Computed values

Formula & Symmetry & Case & Method & Result \\
\hline
CdBiSeS & R3m & - & PET-OMat-S (machine-learned potential) & c$_{44}$ 17.00 GPa; VRH Poisson's ratio 0.407; aggregate compressional wave velocity V$_{P}$ 3.011 km s⁻¹; v$_{t}$ (polycrystal) 1.193 km s⁻¹; Debye temperature from elastic wave velocities 136.6 K \\
CaF$_{12}$Ni$_{4}$Sr & No. 12 & (001) in-plane biaxial strain of +2% & HLE16 & maximum atom-resolved spin moment 1.637 Bohr magnetons \\